Task: estimate the PBEsol result for trigonal ordered Cd0.5Zn0.5O (space group No. 156) (-1% biaxial strain in the (0001) plane).
Answer: volume per atom 14 Å3/atom

Task: estimate the SCAN result for tetragonal RbCuMnN2 (space group No. 115) (on the lattice of RbCuTaN2).
Answer: net magnetization 0.6 μB per atom

Task: estimate the PBEsol result for HfTiC (space group R3m) (+1% biaxial strain in the (10-10) plane).
Answer: a 3.166 Å, cell length c 15.05 Å, crystal density 9.022 g/cm3, average nearest-neighbor distance ⟨d_NN⟩ 2.155 Å, minimum first-shell coordination distance d_min of C 2.105 Å and longest C–neighbour distance in the first coordination sphere 2.269 Å

Q: What does LDA give for spinel CuGa2O4 (space group Fd-3m)?
A: The DOS within ~0.4 eV of E_F is 0.529 states/eV per atom, the spin polarization near E_F is -57.37 % and the maximum atom-resolved spin moment is 0.612 μ_B.